When one Ne atom in amorphous SiCN:H dielectric whose H atomic fraction is 21% (represented by Si$_{46}$N$_{32}$C$_{26}$H$_{28}$) (at the bottleneck of one simulation cell, in a ring of 11 Si, 5 C and 6 N atoms, centered 1.83 Å from the nearest atom of the unperturbed glass, shortest contact Ne–H 1.97 Å) is calculated with PBE0-D3(BJ) on r2SCAN+rVV10 geometries (remark: not checked against measurements; the glass is a bond-switching model), the energy barrier for permeation from the gas phase to the highest saddle point on the most favourable path through the glass is 0.28 eV and the migration barrier from the lowest-energy site to the highest saddle point on the most favorable path through the glass is 0.36 eV.
We ran PBEsol ΔSCF on HSE06 geometries on an N atom (bonded to 1 Si at 1.82 Å and 3 Ga at 1.94 to 1.95 Å; 0.7 Å into the Al0.25Ga0.75N from the interface at the N face (000-1) of Al0.25Ga0.75N) in a stack of Al$_{0.25}$Ga$_{0.75}$N with SiO$_2$ films on its polar faces (remark: atoms' shifts narrowly missed their lab check; one small model of the interface) and found that its ΔBE(N 1s) vs. the Al$_{0.25}$Ga$_{0.75}$N interior mean is 0.37 eV, its initial-state contribution to the N 1s core-level shift relative to the mean line inside the Al$_{0.25}$Ga$_{0.75}$N is 0.10 eV and its final-state screening component of the N 1s XPS shift from the mean line in the bulk-like region of the Al$_{0.25}$Ga$_{0.75}$N is 0.27 eV.
We ran PBEsol ΔSCF on r2SCAN+rVV10 geometries on an In atom (bonded to 3 C, and to O of the surface) of intact adsorbed InEt3 on OH-terminated α-cristobalite SiO$_2$(101) bearing 4.9 single Si–OH groups per square nanometer (surface coverage 0.61 nm⁻²) (remark: not checked against measurements) and found that its core-level In 3d5/2 binding-energy shift (relative to In bonded to 3 C in gaseous InEt3) is -1.07 eV.
We ran scalar-relativistic r2SCAN on a two-atom system of uncharged Na and As in free space (lowest-energy electronic solution found, interaction potential in units of the bare nucleus–nucleus Coulomb energy) (remark: not checked against measurements) and found that its φ(r = 1.1 Å) is 0.00800, its φ(r = 1.2 Å) is 0.00589, its φ(r = 1.3 Å) is 0.00443, its φ(r = 1.4 Å) is 0.00339, its φ(r = 1.5 Å) is 0.00263 and its φ(r = 1.6 Å) is 0.00204.
When a C$_\text{i}$ center in Al1 N1 is calculated with HSE, the distance between C and its nearest neighbor N in the +4 charge state is 1.35 Å, the distance between C and its nearest neighbor N in the +2 charge state is 1.17 Å, the distance between C and its nearest neighbor N in the +1 charge state is 1.23 Å, the distance between C and its nearest neighbor N in the 0 charge state is 1.32 Å, the distance between C and its nearest neighbor N in the -1 charge state is 1.41 Å and the distance between C and its nearest neighbor N in the -2 charge state is 1.53 Å.
When Cs2AgAuCl6 (Fm-3m) (r2SCAN structure) is calculated with r2SCAN + Boltzmann transport with a constant relaxation time (remark: this method missed its lab check on Hall coefficients for a constant mean free path; without dispersion, so weakly bound layers or chains may lie too far apart; the mean Hall coefficient's sign depends on the scattering that is assumed), the 295 K ordinary Hall coeff. (low field, − for electrons, + for holes) is 5.59 ×10⁻¹⁰ m³/C.
When P2 adsorbed on the Si-terminated Mo$_3$Si(110) surface is calculated with rev-vdW-DF2 (remark: this method missed its lab check; a bond is so stretched that an adsorbate may be little more than its pieces), the formation energy (reference species: PH$_3$(g), H$_2$(g)) is -2.41 eV.
We ran ωB97X-D3(BJ) on gaseous TaHF3⁺ (singlet, cation of: trifluorohydridotantalum) and found that its distance between the tantalum and hydrogen atoms is 1.733 Å, its centre-to-ligand Ta–F distance is 1.801 Å, its smallest angle between two Ta–F bonds at the same Ta atom is 113 degrees, its maximum bond angle θ(F-Ta-F) is 114 degrees and its θ_F-Ta-H is 105 degrees.
When an H atom (neighbours In at 1.92 Å (which has 5 O), In at 1.97 Å (5 O); nearest O at 2.69 and 2.74 Å) at interstitial H (charge -1; as H on metal; nearest metals In at 1.9 Å, In at 2.0 Å, Zn at 3.3 Å, Zn at 3.3 Å and Ga at 3.3 Å) in InGaZnO$_4$ (amorphous) is calculated with LAK on r2SCAN geometries (remark: such values missed their lab check, which had only other elements; a learned potential made the glass; usually not the lowest form at this charge), the ²H quadrupole coupling constant C_Q is 0.054 MHz and the quadrupole asymmetry parameter η is 0.23.
When monoclinic HfO$_2$ (P21/c) with 3.12% of its metal sites occupied by Sn and 1.56% of its O sites empty, the vacancies being uncompensated (zero external stress, random alloy modelled by one Hf$_{31}$SnO$_{63}$ SQS) is calculated with r2SCAN+rVV10, the mean Born charge of tin is 3.42 e, the mean Born charge of hafnium is 5.16 e and the mean Born charge of oxygen is -2.59 e.
When the gas-phase reaction NbEt5 + H2O → NbEt4(OH) + C2H6 is calculated with transition-state theory on r2SCAN-D4//PBE0-D3(BJ) (remark: not checked against measurements; the barrier from the reactants' complex may be much higher), the lg(k′/s⁻¹) at 200 °C and 100 Pa coreactant partial pressure, pseudo-first-order is 0.8, the lg(k′/s⁻¹) at 300 °C and 100 Pa coreactant partial pressure, pseudo-first-order is 1.0 and the lg(k′/s⁻¹) at 400 °C and 100 Pa coreactant partial pressure, pseudo-first-order is 1.2.
When the reaction B-O + NH3 → B-NH2 + H-O of one molecule with one B-O bond in Si$_{30}$B$_8$O$_{72}$ glass (a borosilicate with cation ratio B:Si = 4:15) (attack on B with 3 O ligands, at one bond of length 1.36 Å selected for a low TS, leaving O attached to 1 B and 1 Si at 141° relative to the bond) is calculated with rev-vdW-DF2 on r2SCAN+rVV10 geometries (remark: the same calculation in r2SCAN+rVV10 missed its lab check on reaction energies; the glass is a bond-switching model), the reaction energy ΔE referenced to the isolated molecule and the bare glass, negative if favorable is -0.17 eV.